According to r2SCAN + spin-orbit coupling, Hf₆NiSb₂ (P6̄2m, No. 189) (r2SCAN lattice parameters and atomic positions) has a product ρλ of resistivity and mean free path (constant mean free path, along a) of 107 ×10⁻¹⁶ Ω m², a product ρλ of resistivity and mean free path (constant mean free path, along c) of 6.91 ×10⁻¹⁶ Ω m² and a product ρλ of resistivity and mean free path (constant mean free path, from the conductivity's mean over directions) of 18.4 ×10⁻¹⁶ Ω m².